According to r2SCAN, rhenium molybdenum oxide (Re3MoO12) in P4/mmm (remark: doubtful) has a formation energy of -1.83 eV per atom.
According to HSE06@PBE, indium aluminum phosphide (InAl5P6) in Cm (-3% uniaxial strain parallel to [010]) has a calculated smallest direct gap of 2.640 eV.
According to GW (G0W0@LDA), cubic BaTiO3 in Pm-3m (+1.5% biaxial strain in the (110) plane, other dimensions held) has a calculated band gap of 2.97 eV. When unstrained BaTiO3 (Pm-3m) is measured, the band gap is 3.41 eV (thermal gap from high-temperature equilibrium conductivity (above 600 C), conductivity minimum vs PO2).
At the SevenNet-0 (machine-learned potential) level, ordered Ta0.5Nb0.5P in Imm2 (remark: without LO-TO splitting) shows a highest zone-center phonon frequency of 317 cm⁻¹.